PBEsol on r2SCAN geometries gives Nb on Ti's site in amorphous Ru50Ti50 (mean over sites) (remark: the same calculation in r2SCAN missed its lab check; a learned potential made the glass; only 1 site gave a value; sites were chosen for an easy hop of the host's atom) an Ea(vacancy hop) − Ea(Ti self-hop), from barrier difference minus vacancy binding of 0.18 eV.

rev-vdW-DF2 predicts that Yb2(C5H5)4(NH2)2(s) → Yb2(C5H5)4(NH2)2(g) (molecular crystal, space group I222) (remark: this method missed its lab check on differences between like compounds; this functional's sublimation energies depend on the pseudopotentials) has an energy of sublimation in the static-lattice approximation of 151.7 kJ mol⁻¹, a Δ_subH at 298 K of 145.5 kJ mol⁻¹, a crystal dissociation energy into unrelaxed monomers of 160.7 kJ mol⁻¹ and a molecular relaxation energy (gas-phase minimum minus isolated molecule at its crystal geometry) of -8.9 kJ mol⁻¹.

TASK on r2SCAN+rVV10 geometries gives a polar orthorhombic Hf0.5Zr0.5O2(111) thin film (space group Pca2_1) with rhodium (111) top and bottom electrodes shorted together (6 cation planes thick, ordered alloy, fcc Rh strained to fit the film, abrupt single-domain model, polarization counted from cubic fluorite, with 1/2 H added for each outermost cation at its top interface, at the bottom electrode) (remark: the same calculation in r2SCAN+rVV10 missed its lab check; includes any change in the interface's bonding) a ΔφBn on switching P from pointing toward the electrode to pointing away from it of -0.13 eV.

ωB97M-V/SMD//B3LYP-D4 predicts that the HF2⁻-induced splitting of the Si–N bond of the water-solvated silicon nitride cluster Si(NHSiH3)F2-NHSiH3 (3 extra explicit H2O, [etchant] = 1 M, associative pathway) (remark: this method missed its lab check) has a third-transition-state electronic energy ΔE measured from the isolated reactants (Si–O bond making) of -56.5 kJ mol⁻¹, an IM4 adduct electronic energy relative to the sum of the isolated reactant energies of -80.9 kJ mol⁻¹ and an electronic energy of the fourth transition state relative to the separated reactants (Si-N breaks and H transfer) of -62.6 kJ/mol.

rev-vdW-DF2 predicts that the band of the O-H stretch of weakly hydrogen-bonded OH bonded to Si (one mode per cell) at the reacting site after the step O-H* + Mo(NMe2)4 → O-Mo(NMe2)3* + HNMe2 on Q³ α-cristobalite SiO2(101) surface (4.9 SiOH nm⁻²) (in-plane cell area of 1.6 nm²) (remark: the product may have lower forms) has a mean length of the bonds involved in the stretch of 0.978 Å.

optB88-vdW//rev-vdW-DF2 predicts that the reaction Mo(CH3NCH2)* → Mo* + CH3NCH2* on Mo/Si-terminated tetragonal MoSi2(110) (remark: this method puts whole depositions too far uphill) has a reaction energy with each species adsorbed separately of -0.02 eV.

transition-state theory on r2SCAN+rVV10 with PBEsol's prefactor gives a single indium adatom at the B-type step edge, with its triangular microfacet, on palladium (111) (remark: this method missed its lab check on barriers; the slab's magnetism may be an artefact) a single-path hop rate of a step-attached adatom along the step foot at 25 °C of 920000 s⁻¹, a single-path hop rate of a step-attached adatom along the step foot at 100 °C of 1.7e+07 s⁻¹, a single-path hop rate of a step-attached adatom along the step foot at 250 °C of 4.7e+08 s⁻¹ and a single-path hop rate of a step-attached adatom along the step foot at 400 °C of 2.9e+09 s⁻¹.

transition-state theory with Eckart tunneling on PW6B95-D3(BJ)//ωB97X-D3(BJ) gives the formation of Hf(N(CH3)2)3(SiH3) and SiH3N(CH3)2 from Hf(N(CH3)2)4 and Si2H6 in the gas phase (remark: not checked against measurements) a log₁₀[k∞(100 °C)/(cm³ molec⁻¹ s⁻¹)] of -21.8, a log₁₀[k∞(200 °C)/(cm³ molec⁻¹ s⁻¹)] of -20.7, a log₁₀[k∞(300 °C)/(cm³ molec⁻¹ s⁻¹)] of -19.9 and a log₁₀[k∞(400 °C)/(cm³ molec⁻¹ s⁻¹)] of -19.2.

r2SCAN+rVV10 predicts that the reaction SiH2Cl2(g) + H* → SiH2Cl* + HCl(g) (exchange with a surface group; the molecule's Cl atom bonds to the surface group's H atom, and the rest of the molecule stays on the surface) at a surface N atom on H-covered AlN(000-1) surface (0.75 ML H (per top-layer atom), cell area 1.00 nm²) has a zero-point vibrational energy (ZPVE) correction to the barrier from the adsorbed state of -0.18 eV, a zero-point energy of the transition state relative to that of the isolated reactants of -0.13 eV, a ΔZPE of adsorption prior to reaction of 0.05 eV and a zero-point energy correction to the reaction energy (separated reactants to separated products) of -0.12 eV.

ωB97M-V//ωB97X-D3(BJ) gives the gas-phase dissociative electron attachment e⁻ + ScH(NEtMe)2 → Sc(NEtMe)2⁻ + H (remark: not checked against measurements) a thermochemical threshold at 0 K of 2.64 eV.

r2SCAN+rVV10 predicts that the reaction Ti-O + NH3 → Ti-NH2 + H-O of one molecule with one Ti-O bond in amorphous SrTiO3 (at one 1.92 Å bond picked as typical, with the attacked Ti bonded to 5 O, and the leaving O to 3 Ti and 2 Sr at angles of 84°, 92°, 102° and 114° to the bond) (remark: a learned potential made the glass; other bonds change too) has a zero-point energy correction to the pre-reaction complex energy (relative to the free gas and the empty glass) of 0.13 eV.

r2SCAN with HSE06 band edges predicts that Ir on Ti's site in rhombohedral BaTiO3 in R3m (in the growth that favours it most, with chemical potentials relative to the elements of 0 eV for Ir and -7.78 eV for Ti) (remark: an unsure finite-size correction; not checked against measurements) has a charge-state +5 formation energy (EF at the VB maximum) of -4.96 eV.

r2SCAN gives the zinc–vacancy complex (ZnAl–VAl) in alpha-Al2O3 in R-3c (lowest-energy configuration for each charge state) (remark: the spin is unsure; the supercell may bias an open shell's anisotropy; not checked against measurements) a change in formation energy per unit tensile biaxial strain in the (001) plane for charge state -1 with the Fermi level at the valence band maximum of -263 meV/%, a lowest slope of formation energy vs. tensile strain among defect orientations, uniaxial stress along [100], charge -1, Fermi level at the valence band maximum of -108 meV/% and a max ∂E_form/∂ε for [100] uniaxial stress, tension positive, maximum taken over orientations, charge state q = -1, εF = VBM of -83 meV/%.

rev-vdW-DF2 gives CH2OH adsorbed on Ru(0001) precovered with 1,5-cyclooctadiene at 1.3 molecules per nm² (1.59 nm² cell, cod: 1,5-cyclooctadiene) (remark: this method missed its lab check on clean surfaces; the clean surface's cell may differ in width) a ΔΔE_ads vs. clean surface (positive = weaker binding) of 0.11 eV.

HSE06 predicts that the gold–lithium complex (Au_Si–Li_i) in c-Si (total magnetization (μB): 3 for q = +1, 2 for q = 0) (remark: the spin is unsure; such energies were too low in their lab check) has a vertical optical emission energy, conduction band to defect, charge +1 before capture of 0.79 eV, an E_abs for electron photoemission to the conduction band from q = 0 (vertical) of 0.99 eV, a classical (Franck-Condon) emission energy for radiative hole capture at charge 0 of 0.15 eV and a vertical valence-band-to-defect transition energy, initial charge +1 of 0.35 eV.

ωB97X-D3(BJ) gives the reactant complex of the gas-phase ligand exchange Ti(CH3)Cl3 + SiH3N(CH3)2 → Ti(N(CH3)2)(CH3)Cl2 + SiH3Cl (singlet) a Si-Cl bond distance (bond that forms during the reaction) of 3.30 Å and a Mayer bond index of the Si-Cl bond that the reaction creates of 0.03.